First-principles data

Compound; Symmetry; Case; Theory; Calculated E_gap [eV]
Ga2SiSe; I-42d; (100) in-plane biaxial strain of -1%; HSE06; 1.74